According to one-shot HSE06 on r²SCAN+rVV10 orbitals and geometries, a free-standing (110) slab of tetragonal (P42/nmc) HfO2 with 2 cation layers (indexed on a 3.6 × 3.6 × 5.2 Å cell, with 2 H2O taken up on each face per 26 Å² cell) (remark: the same calculation in r2SCAN+rVV10 missed its lab check; the bare film was held to its symmetry) has a reaction energy per H2O taken up by the bare film (negative if exothermic) of -2.386 eV.

At the r²SCAN on r²SCAN+rVV10 geometries level, a polar o-phase (Pca21) Hf0.5Zr0.5O2 (001) film with 6 layers of metal ions and vacuum on both sides (polar axis c, Hf and Zr in alternate planes, 1×2 cell, with 3 × (OH⁻ added on the positive face and H⁺ added on the negative face) per 53 Å² cell) (remark: not checked against measurements; includes the effect of the field from its faces' net charge; rough, as the bare film leaves this phase) shows a reaction energy relative to the bare film per pair of charges added to the surfaces, with uptake of H2O (negative if favorable) of -1.730 eV.